In the lab, Nb0.6Ta0.4 (alloy, Im-3m) shows a Debye temperature of 260 K. tetragonal Nb₃Ta₂ (I4/mmm) was studied in DFT-PBEsol, where its C33 equals 277.8 GPa, its C44 equals 40.17 GPa, its Voigt-Reuss-Hill Poisson ratio ν_VRH equals 0.382, its polycrystalline P-wave velocity equals 4.619 km s⁻¹, its speed of sound (shear waves, polycrystal) equals 2.018 km s⁻¹ and its ΘD (elastic) equals 260.9 K. rhombohedral AlW₆Ti (R-3m) was studied in DFT-PBEsol, where its C33 equals 426.4 GPa, its C44 equals 82.06 GPa, its Voigt-Reuss-Hill Poisson ratio ν_VRH equals 0.341, its polycrystalline P-wave velocity equals 4.937 km s⁻¹, its speed of sound (shear waves, polycrystal) equals 2.428 km s⁻¹ and its ΘD (elastic) equals 325.9 K. Zr4HfSiN2 (P-6m2) (on the lattice of Ti4HfSiN2) was studied in DFT-PBEsol, where its C33 equals 484.4 GPa, its C44 equals 109.1 GPa, its Voigt-Reuss-Hill Poisson ratio ν_VRH equals 0.357, its polycrystalline P-wave velocity equals 6.843 km s⁻¹, its speed of sound (shear waves, polycrystal) equals 3.223 km s⁻¹ and its ΘD (elastic) equals 456.9 K. Within DFT-PBEsol, rhombohedral LuNaTe₂ (R-3m) is found to have a C33 of 47.23 GPa, a C44 of 19.51 GPa, a Voigt-Reuss-Hill Poisson ratio ν_VRH of 0.242, a polycrystalline P-wave velocity of 3.097 km s⁻¹, a speed of sound (shear waves, polycrystal) of 1.807 km s⁻¹ and a ΘD (elastic) of 192.7 K. Mo3Rh2Cu3 (R32) was studied in hybrid DFT (HSE06), where its C33 equals 341.4 GPa, its C44 equals 69.58 GPa, its Voigt-Reuss-Hill Poisson ratio ν_VRH equals 0.335, its polycrystalline P-wave velocity equals 5.638 km s⁻¹, its speed of sound (shear waves, polycrystal) equals 2.811 km s⁻¹ and its ΘD (elastic) equals 391.4 K. Within DFT-PBEsol, tetragonal AgRhMg₅ (P4/mmm) is found to have a C33 of 73.77 GPa, a C44 of 32.09 GPa, a Voigt-Reuss-Hill Poisson ratio ν_VRH of 0.314, a polycrystalline P-wave velocity of 4.806 km s⁻¹, a speed of sound (shear waves, polycrystal) of 2.503 km s⁻¹ and a ΘD (elastic) of 310.2 K. Within DFT (r2SCAN), hexagonal CoTi₃Hf₃SeS (P-6) is found to have a C33 of 249.9 GPa, a C44 of 104.0 GPa, a Voigt-Reuss-Hill Poisson ratio ν_VRH of 0.263, a polycrystalline P-wave velocity of 5.260 km s⁻¹, a speed of sound (shear waves, polycrystal) of 2.984 km s⁻¹ and a ΘD (elastic) of 389.4 K. Within DFT-PBEsol, Sr2CdO3 (I4/mmm) is found to have a C33 of 192.6 GPa, a C44 of 51.41 GPa, a Voigt-Reuss-Hill Poisson ratio ν_VRH of 0.264, a polycrystalline P-wave velocity of 5.418 km s⁻¹, a speed of sound (shear waves, polycrystal) of 3.068 km s⁻¹ and a ΘD (elastic) of 406.2 K. tetragonal Au₃Pt₂ (I4/mmm) was studied in DFT (r2SCAN), where its C33 equals 222.6 GPa, its C44 equals 42.45 GPa, its Voigt-Reuss-Hill Poisson ratio ν_VRH equals 0.418, its polycrystalline P-wave velocity equals 3.496 km s⁻¹, its speed of sound (shear waves, polycrystal) equals 1.315 km s⁻¹ and its ΘD (elastic) equals 174.3 K. trigonal Mn₂Cr₄CAs (P-3m1) was studied in DFT-PBEsol, where its C33 equals 419.8 GPa, its C44 equals 39.12 GPa, its Voigt-Reuss-Hill Poisson ratio ν_VRH equals 0.389, its polycrystalline P-wave velocity equals 6.075 km s⁻¹, its speed of sound (shear waves, polycrystal) equals 2.589 km s⁻¹ and its ΘD (elastic) equals 391.5 K. tetragonal Tl₂La₄O (I4/mmm) was studied in DFT (r2SCAN), where its C33 equals 80.89 GPa, its C44 equals 19.89 GPa, its Voigt-Reuss-Hill Poisson ratio ν_VRH equals 0.298, its polycrystalline P-wave velocity equals 3.510 km s⁻¹, its speed of sound (shear waves, polycrystal) equals 1.882 km s⁻¹ and its ΘD (elastic) equals 201.2 K. Within hybrid DFT (HSE06), tetragonal Mo₂Ba₂CO₅ (P4/mmm) is found to have a C33 of 304.6 GPa, a C44 of 110.7 GPa, a Voigt-Reuss-Hill Poisson ratio ν_VRH of 0.243, a polycrystalline P-wave velocity of 6.995 km s⁻¹, a speed of sound (shear waves, polycrystal) of 4.076 km s⁻¹ and a ΘD (elastic) of 569.4 K. Within DFT-PBEsol, Ti2CSb (P63/mmc) is found to have a C33 of 254.2 GPa, a C44 of 103.5 GPa, a Voigt-Reuss-Hill Poisson ratio ν_VRH of 0.318, a polycrystalline P-wave velocity of 5.995 km s⁻¹, a speed of sound (shear waves, polycrystal) of 3.099 km s⁻¹ and a ΘD (elastic) of 423.2 K. Within hybrid DFT (HSE06), hexagonal AgYO₂ (P6₃/mmc) is found to have a C33 of 261.0 GPa, a C44 of 11.16 GPa and a Voigt-Reuss-Hill Poisson ratio ν_VRH of 0.366. tetragonal Cu₂NiFe (I-4m2) was studied in DFT-PBEsol, where its C33 equals 243.8 GPa, its C44 equals 112.3 GPa, its Voigt-Reuss-Hill Poisson ratio ν_VRH equals 0.330, its polycrystalline P-wave velocity equals 5.613 km s⁻¹, its speed of sound (shear waves, polycrystal) equals 2.828 km s⁻¹ and its ΘD (elastic) equals 423.4 K. tetragonal Ga₂Sc₃N₅ (I-4m2) (lattice parameters set to In₃Ga₂N₅ values) was studied in DFT (r2SCAN), where its C33 equals 199.1 GPa, its C44 equals 71.37 GPa, its Voigt-Reuss-Hill Poisson ratio ν_VRH equals 0.307, its polycrystalline P-wave velocity equals 7.213 km s⁻¹, its speed of sound (shear waves, polycrystal) equals 3.804 km s⁻¹ and its ΘD (elastic) equals 527.3 K.